DFT results

DFT-PBEsol run on V2TaCrNb2C6 (space group C2, No. 5) (remark: not the ground state; doubtful: the cell and its end members may not have kept one structure) finished: mixing energy relative to VTaNbC3 and VCrNbC3 in the Imm2 structure = 8.669 meV per atom